First-principles data

gaseous N,N'-dimethyl-2,4-pentanediimine (enamine) (Hnacnac), C atom (bonded to H and 2 C), isolated gas-phase molecule; HSE06 ΔSCF on r²SCAN+rVV10 geometries; C 1s core ionization energy (vacuum-level reference, calibrated using one measured peak): 288.93 eV; E_B(C 1s) − E_B(C 1s of C bonded to 4 H in gas-phase CH4): -1.91 eV
extra K atom in OSG (SiCOH) in which one quarter of the bridges are CH2, charge state +1, E_F at midgap, averaged over the lowest-energy site of each cell; HSE06 on r²SCAN geometries (remark: not checked against measurements; the glass is a bond-switching model); solution energy (atomic K reference): -2.40 eV
the gas-phase reaction SiH3(NHEt) → SiH3(NH2) + C2H4; CCSD(T)//PBE0-D3(BJ) (remark: not checked against measurements); enthalpy of activation at 298 K (one step): 297.0 kJ mol⁻¹
Cu2O(100) with a bridging OH density of 5.6 nm⁻², as a model of the native oxide on Cu, reaction Ru(tmm)(CO)3 → Ru(tmm)(CO)2* + CO (Ru(tmm)(CO)3 = tricarbonyl(trimethylenemethane)ruthenium) at a full inhibitor layer of acetylacetone (enol) (bound by Hacac + OH* → C5H7O2* + H2O; 2.8 per nm²), 1.43 nm² supercell; r²SCAN+rVV10 (remark: not checked against measurements); E(adsorbed products) − E(separated reactants): 2.24 eV; ΔE, separated reactants → separated products: 2.25 eV
bare Al(100) following fluorine adsorption, 0.8 × 10¹⁴ cm⁻² F added, removal of one surface atom as Al(g), 1.27 nm² surface cell; RPBE//r²SCAN+rVV10 (remark: not checked against measurements; an upper bound); minimum removal energy over the sites sampled, any ligands coming from the surface: 3.39 eV
a-Ta2O5 (4.7 OH/nm²), tricarbonyl(trimethylenemethane)ruthenium adsorbed on a full inhibitor layer of (dimethylamino)trimethylsilane (bound by SiMe3(NMe2) + H* → SiC3H9* + C2H7N; 3.9 per nm²), 1.27 nm² supercell, gas pressure 10 Pa; transition-state theory on HSE06-D3(BJ)//r²SCAN+rVV10 (remark: not checked against measurements; one patch of a glass that a learned potential made; the slab has a lower form; with estimated vibrations); log10 of the equilibrium fractional coverage by the intact molecule at 250 °C, ignoring reactions: -9.0
Cl-terminated Si(100)-(2×1), one Cl per dimer atom, after substituting F for 1.7 Cl per nm², reaction Cl(surface) + HF(g) → F(surface) + HCl(g), 1.18 nm² surface cell; RPBE//r²SCAN+rVV10 (remark: r2SCAN+rVV10 missed its lab check on metals); average reaction energy from zero to this coverage: -0.27 eV; ΔE_r averaged over the coverage interval starting at 0.8 nm⁻² and ending at this coverage: -0.27 eV
elementary step SiF4* → SiF3* + F* on Si-terminated MoSi2(112) (tetragonal phase) at an initial F* coverage of 14.5 nm⁻², surface cell area 1.24 nm²; harmonic transition-state theory on optB88-vdW//rev-vdW-DF2 (remark: the same calculation in rev-vdW-DF2 missed its lab check on clean surfaces' barriers; the surface itself rearranges; the layer rearranges into a lower form than its reference; the layer has a lower arrangement that the search missed; counts from the reactant's rearranged layer; the top may be too high, as its layer is in a higher form than the reactant's; may include a further rebuilding of the surface; only an estimate, as no saddle converged); log10(k_f/s⁻¹) at 200 °C: -24.7; log10(k_f/s⁻¹) at 300 °C: -18.5; log10(k_f/s⁻¹) at 400 °C: -14.2
Al5W (P6_322, no. 182), (10-12) surface plane, outer planes as cut: Al2/Al2/AlW/Al2 at depths of 0.0/0.5/1.0/1.5 Å; rev-vdW-DF2 (remark: not checked against measurements); E_surf (at mid-range chemical potentials): 1.7 J/m2; E_surf (Al-poor limit): 1.7 J/m2; E_surf (Al-rich limit): 1.7 J/m2
the gas-phase protolysis MoO2I2 + N2H4 → MoO2(NH2NH)I + HI; ωB97X-D3(BJ); molar entropy of the transition structure for elementary step 2 of 2 on the singlet PES relative to the separated reactants (298 K, 1 bar): -168.2 J/(mol K); zero-point energy contribution to the transition-state enthalpy relative to the separated reactants (singlet pathway, step 2 of 2): -10.6 kJ mol⁻¹
dissociative electron attachment to gas-phase CoOI2 yielding O⁻ and CoI2; r²SCAN-D4//ωB97X-D3(BJ) (remark: not checked against measurements; a ground state's spin is unsure; an electronic state is unsure); thermodynamic threshold (T = 0 K): 1.03 eV
ordered inverse spinel O4SnZn2 (P4_122, no. 91), Ag substituting for Sn (AgSn); DFT-HSE06 (remark: less sure for a partly filled d or f shell; the host's gap may be too narrow); (0/+) charge transition level above the VBM: 0.99 eV; (0/+) charge transition level below the CBM: 2.34 eV; (−/0) charge transition level above the VBM: 1.62 eV; (−/0) charge transition level below the CBM: 1.72 eV; (2−/−) charge transition level above the VBM: 2.68 eV; (2−/−) charge transition level below the CBM: 0.65 eV
hydroxyl-covered monoclinic HfO2(-111) with OH densities of 2.3 nm⁻² (terminal) and 2.3 nm⁻² (bridging), Ru atom (bonded to 4 O, and to 2 O of the surface) of intact adsorbed RuO4, adsorbed at an areal density of 0.76/nm²; HSE06 ΔSCF on r²SCAN+rVV10 geometries (remark: its lab check passed, but had no case like this; its calibration, in a metal, may not carry over; less sure, as electrons probably drifted into a level that the hole pulls down; functionals disagree widely; less sure for a transition metal in a compound); Ru 3d5/2 core-level binding energy (CLBE, from the surface's pre-adsorption vacuum level, aligned to one measured peak): 293.09 eV
a 6-atom Ti cluster on bare TiC(100), unreacted with the surface; r²SCAN+rVV10 (remark: this method missed its lab check; a larger cell may hold a lower, longer shape; rests on an intact structure that is metastable against reacting with the surface); energy of the heaped or upright form less the flat-lying form: 0.35 eV
clean Ru(0001), intact adsorbed RuCp2, adsorbed at an areal density of 0.99/nm²; r²SCAN on r²SCAN+rVV10 geometries (remark: partly dissociated, with a bond stretched by over 18%; at best metastable, as a reacted form is lower); surface work function in the presence of the adsorbate: 3.37 eV
complex of ReHCl4 with SiH3SiH2Cl formed when ReCl5 and Si2H6 exchange ligands in the gas phase, S = 1; PW6B95-D3(BJ)//ωB97X-D3(BJ) (remark: not checked against measurements; strong spin-orbit coupling is left out); ΔH_298 with respect to the isolated reactants: -57.2 kJ mol⁻¹
4H-CSi, F–F defect pair (F_i–F_i), 4H polytype, charge 0, C1 symmetry, local vibrational mode: the highest of 2, mainly a stretch of Si-F, in a phonon gap; HSE06 at r²SCAN's lattice (remark: its lab check passed, but had no case like this); vibrational frequency in the harmonic approximation: 711 cm^-1
B2 AlRu, Sn substituting for Al (SnAl); RPBE (remark: not checked against measurements); Ω_rel: 6.9 Å³; formation energy sensitivity to equibiaxial tensile strain in the (001) plane, ∂E_form/∂ε: -89 meV/%; strain coefficient of the formation energy for uniaxial stress along [100], tension positive: -30 meV/%
clean W(110), (tert-butylimido)tris(dimethylamido)tantalum adsorbed, 1.13 nm² supercell; RPBE//r²SCAN+rVV10 (remark: not checked against measurements); molecular adsorption energy (negative if bound): -0.32 eV
gaseous AlCpCl2, name: dichloro(cyclopentadienyl)aluminium; ωB97X-D3(BJ); ZPE correction: 2.410 eV
gaseous SiCl2(OH2)⁺, doublet, cation of: aquadichlorosilicon; ωB97X-D3(BJ); Si–Cl distance (center to ligand): 1.993 Å; r(Si-O): 1.854 Å; θ(Cl–Si–Cl): 118 degrees; ∠Cl–Si–O: 100 degrees
dissociation of adsorbed SiO into adsorbed O and Si on the Ni/Si-terminated NiSi(111) surface; RPBE//rev-vdW-DF2; activation energy (E_a) relative to the adsorbed reactant state: 1.24 eV; transition-state energy relative to the gas-phase reactant: -1.41 eV
AgAuZn2 (Fm-3m, no. 225); r²SCAN+SOC (remark: not checked against measurements); (ħω_p)²: 82.4 eV²
HfO2:La (6.25 cat%) in the monoclinic P21/c phase with compensating V_O on 1.56% of sites, epitaxial constraint: polar phase (111), biaxial strain -3%, orientation of lowest energy for this phase, 1 SQS, Hf30La2O63; r²SCAN+rVV10; effective coordination number of La: 6.2; d_mean(La), bond length: 2.350 Å; effective coordination number of Hf: 6.4; d_mean(Hf), bond length: 2.108 Å; effective coordination number of O: 3.3; d_mean(O), bond length: 2.115 Å
an isolated pair of neutral Be and Cd atoms, lowest electronic state found, relative to the separate atoms; scalar-relativistic r²SCAN (remark: not checked against measurements); potential energy of interaction with the atoms 0.4 Å apart: 776.0 eV; potential energy of interaction with the atoms 0.45 Å apart: 566.6 eV; potential energy of interaction with the atoms 0.5 Å apart: 426.0 eV; potential energy of interaction with the atoms 0.6 Å apart: 255.4 eV; potential energy of interaction with the atoms 0.7 Å apart: 156.7 eV; potential energy of interaction with the atoms 0.8 Å apart: 95.75 eV
gas-phase reaction MgI → Mg + I; r²SCAN-D4//PBE0-D3(BJ) (remark: not checked against measurements); bond dissociation enthalpy at 298 K: 214.5 kJ mol⁻¹
gas-phase dissociative electron attachment e⁻ + ZnCpMe → ZnCp + CH3⁻; r²SCAN-D4//ωB97X-D3(BJ) (remark: not checked against measurements); thermodynamic threshold (T = 0 K): 2.98 eV
NTa (P-6m2, no. 187), unsupported (10-10) film with a thickness of 0.76 nm, made, thickness: 6 atomic layers, surfaces: nonequivalent, top termination: Ta; DFT-r2SCAN; g(E_F), electronic density of states per atom at the Fermi level: 0.309 states/(eV atom)
AsGa (F-43m, no. 216), interstitial hydrogen at the 30° Shockley partial with an gallium core, Burgers vector 1/6⟨112⟩, line along ⟨110⟩, glide plane (111), core structure: glide set, with its core atoms paired along the line, one defect per 16.0 Å of line; HSE06 on r²SCAN geometries (remark: the same calculation in r2SCAN missed its lab check in Si; includes the potential of a charged line, which depends on the cell); defect–dislocation interaction energy at defect charge q = +1, with attraction counted as positive: 1.59 eV
amorphous InGaZnO4, O atom (bonded to 1 Ga and 2 Zn; 3.17 Å from the defect) at an O vacancy holding one H (charge -1; as H on metal; the missing O was bonded to 1 In, 1 Ga and 1 Zn; nearest metals In at 1.6 Å, Ga at 1.7 Å, Zn at 2.5 Å, Zn at 2.7 Å and Ga at 3.7 Å); DFT-r2SCAN (remark: such values missed their lab check; a learned potential made the glass; metals trap two of the electrons, and in HSE06 such forms are almost never as stable as charge +1); ¹⁷O quadrupole coupling C_Q (eQV_zz/h): 4.19 MHz; quadrupole asymmetry parameter η: 0.81
the gas-phase silylation MoCp(CO)2(NO) + SiH4 → Mo(SiH3)(CO)2(NO) + CpH; PBE0-D3(BJ)//ωB97X-D3(BJ) (remark: not checked against measurements; the saddle lies below the separated products); enthalpy barrier at 298 K with respect to the free reactants on the singlet potential energy surface: 217.4 kJ mol⁻¹
a-MgSiO3, reaction Si-O + NH3 → Si-NH2 + H-O of one molecule with one Si-O bond, before the reactant molecule is introduced, at a 1.63 Å bond chosen as representative, target Si bound to 4 O, leaving-group O shared by 2 Si with a bridging angle of 125°; r²SCAN+rVV10 (remark: a learned potential made the glass); attacked-Si Bader charge: 3.23 e; partial charge (Bader) on the leaving O: -1.65 e